Calculated properties

According to DFT (LDA), Mg₂GeSiSb₄ [I4̄, #82] has a direction-averaged hole mass mh (harmonic mean) of 0.128 m0.
According to r2SCAN-L, BaSrMoWO8 [I-4m2] (remark: doubtful) has a direction-averaged hole mass mh (harmonic mean) of 2.695 m0.
According to DFT (r2SCAN), Zn₂Cd₃S₃Te₂ [C2, #5] has a direction-averaged hole mass mh (harmonic mean) of 0.334 m0, a Γ-point frequency of the computational cell's topmost phonon branch of 286.9 cm⁻¹ and an energy of mixing ΔE_mix (reference states: Zn₅S₃Te₂ and Cd₅S₃Te₂, both in space group C2) of 9.186 meV atom⁻¹.
At the MS-PBEl level, RbLiCdO₂ [P3m1, #156] (remark: doubtful: the cell isn't fully relaxed) shows a direction-averaged hole mass mh (harmonic mean) of 1.022 m0.